Relaxed structures from a DFT study of the aqueous cleavage of the Si-O bond of SiF3-OHf(OH)3 (a cluster model of a silicate of Hf) by HF; 3 further explicit waters

They can include metastable forms and fragments. Learned potentials proposed many of the starting structures.

The reactants' complex (4 F, 10 H, 1 Hf, 7 O and 1 Si atoms, singlet), relaxed in B3LYP-D4 in a continuum of water:
23
pbc="F F F"
O 2.198 1.716 -0.229
Hf 1.169 0.008 -0.226
O -0.617 1.265 0.366
O 2.521 -1.19 -0.949
O 1.366 -0.433 1.784
Si 0.853 -0.294 3.254
F -0.71 -0.571 3.424
F 1.564 -1.306 4.262
F 1.088 1.152 3.887
F -2.622 -0.211 0.003
O 0.301 0.335 -2.248
O -2.291 0.508 -2.476
O -0.494 -1.555 -0.179
H 1.892 2.579 0.082
H -0.705 2.148 -0.026
H 3.092 -1.812 -1.408
H -2.551 0.199 -1.565
H 0.664 -0.197 -2.973
H -0.703 0.393 -2.388
H -1.511 0.796 0.278
H -2.671 -0.137 -3.092
H -0.41 -2.232 0.512
H -1.423 -1.158 -0.093

The products' complex (4 F, 10 H, 1 Hf, 7 O and 1 Si atoms, singlet), relaxed in B3LYP-D4 in a continuum of water:
23
pbc="F F F"
O -0.323 -1.424 1.127
Hf -1.86 0.211 0.711
O -2.92 1.68 -0.125
O -3.133 -1.302 0.455
O 0.06 1.426 0.944
Si 3.012 -0.298 -0.971
F 3.062 -1.696 -1.804
F 4.241 -0.005 0.058
F 3.83 0.498 -2.206
F 2.181 -1.096 0.287
O -2.176 0.675 2.631
O 1.701 0.742 -1.106
O -0.917 -0.116 -1.385
H 0.605 -1.303 0.813
H -3.031 1.898 -1.06
H -3.007 -2.241 0.646
H 0.487 1.417 1.816
H 0.769 1.264 0.271
H -2.508 0.082 3.319
H -0.577 -2.331 0.893
H 0.04 0.117 -1.444
H 1.819 1.454 -1.755
H -1.356 0.347 -2.116

An intermediate (4 F, 10 H, 1 Hf, 7 O and 1 Si atoms, singlet), relaxed in B3LYP-D4 in a continuum of water:
23
pbc="F F F"
O -2.606 -0.135 1.331
Hf -0.71 -0.639 0.947
O 1.257 -1.236 -0.067
O -0.24 -1.431 2.711
O 0.227 1.11 1.079
Si 1.3 2.278 0.747
F 1.031 3.344 -0.466
F 2.743 2.325 1.514
F 0.671 3.383 1.855
F 2.106 1.268 -0.477
O -1.252 -0.384 -1.234
O 0.591 0.777 -2.714
O -1.202 -2.779 0.323
H -3.197 0.4 0.784
H 1.256 -1.836 -0.83
H -0.526 -2.229 3.175
H 1.212 1.078 -2.018
H -0.591 0.074 -1.841
H -2.129 -0.023 -1.437
H 1.757 -0.429 -0.33
H 0.297 1.586 -3.162
H -0.716 -3.513 0.735
H -1.277 -2.991 -0.623

An intermediate (4 F, 10 H, 1 Hf, 7 O and 1 Si atoms, singlet), relaxed in B3LYP-D4 in a continuum of water:
23
pbc="F F F"
O 2.104 0.298 1.9
Hf 0.755 1.225 0.368
O 0.411 2.929 1.279
O 2.374 1.695 -0.665
O 0.52 -0.75 -0.537
Si -0.737 -1.978 -1.096
F 0.048 -2.062 -2.594
F -1.913 -3.1 -1.559
F 0.265 -3.205 -0.488
F -1.49 -1.857 0.477
O -0.736 0.247 1.762
O -1.729 -0.624 -1.664
O -0.804 1.591 -1.076
H 2.997 0.011 1.644
H -0.229 3.458 1.769
H 3.012 1.173 -1.169
H 1.4 -1.133 -0.678
H -1.46 0.787 2.117
H -1.13 -0.585 1.385
H 1.756 -0.368 2.517
H -2.66 -0.708 -1.416
H -1.28 0.687 -1.373
H -1.473 2.271 -0.904

An intermediate (4 F, 10 H, 1 Hf, 7 O and 1 Si atoms, singlet), relaxed in B3LYP-D4 in a continuum of water:
23
pbc="F F F"
O 2.106 0.309 1.858
Hf 0.644 1.294 0.392
O 0.495 2.94 1.431
O 2.23 1.722 -0.74
O 0.514 -0.767 -0.459
Si -0.652 -2.018 -1.02
F 0.289 -2.24 -2.399
F -1.849 -3.037 -1.605
F 0.147 -3.241 -0.199
F -1.619 -1.676 0.359
O -0.745 0.252 1.878
O -1.552 -0.621 -1.905
O -0.907 1.602 -0.918
H 2.963 0.015 1.506
H 0.203 3.597 2.07
H 2.653 1.166 -1.408
H 1.403 -1.022 -0.749
H -1.436 0.801 2.282
H -1.193 -0.522 1.456
H 1.785 -0.405 2.433
H -2.513 -0.741 -1.967
H -1.368 0.335 -1.539
H -1.6 2.258 -0.755

An intermediate (4 F, 10 H, 1 Hf, 7 O and 1 Si atoms, singlet), relaxed in B3LYP-D4 in a continuum of water:
23
pbc="F F F"
O -1.819 0.267 2.224
Hf -1.482 -0.677 0.501
O -0.479 -1.391 -1.434
O -2.159 -2.484 0.965
O -0.381 1.317 -0.215
Si 1.072 2.167 -0.05
F 1.144 3.664 0.582
F 1.257 1.516 1.497
F 2.474 1.458 -0.509
F 0.879 2.814 -1.589
O -2.988 -0.064 -0.65
O 2.165 -1.399 -0.952
O 0.628 -1.099 1.273
H -1.736 1.209 2.424
H 0.513 -1.415 -1.452
H -2.065 -2.992 1.783
H 2.821 -2.05 -1.246
H -3.145 0.767 -1.117
H -0.827 1.548 -1.048
H -0.769 -0.959 -2.252
H 2.594 -0.527 -1.01
H 1.294 -1.38 0.597
H 1.008 -0.291 1.676
